formula; system; method; remark; ΔE relative to the wurtzite film [meV per formula unit]
lutetium-doped GaN, hexagonal BN-like polymorph with planarity enforced, 33.3% cation-site doping; on a wurtzite-phase (0001) template at -2% epitaxial strain, single quasirandom Ga32Lu16N48 supercell; r²SCAN; not checked against measurements; 433.0
layered hexagonal (held flat) GaN with Zn on 8.33% of the cation sites and Si on 8.33% of the cation sites; clamped to the wurtzite phase's (0001) plane at 0% biaxial strain, one quasi-random Ga40Zn4Si4N48 cell; r²SCAN+rVV10; not checked against measurements; 553.4